Calculated properties

At the TASK level, an O vacancy complexed with added hydrogen near the interface of a SiO$_{2}$ film with its Si(001) substrate (5.3 Å into the amorphous SiO2 from interface 1) (remark: one site in one model; shallow levels aren't counted) shows a charge state of lowest formation energy with E$_{F}$ at the silicon valence band edge of 1 e and a stable charge state at the Si CBM of 0.00 e.
According to HSE06, near-interface O vacancy in HfO$_{2}$/Si(001) (6.5 Å into the amorphous HfO2 from interface 1, the upper (001) face of Si against HfO2) (remark: one site in one model; shallow levels aren't counted; a lower structure may be missing) has a charge state of lowest formation energy with E$_{F}$ at the silicon valence band edge of 2 e and a stable charge state at the Si CBM of 1 e.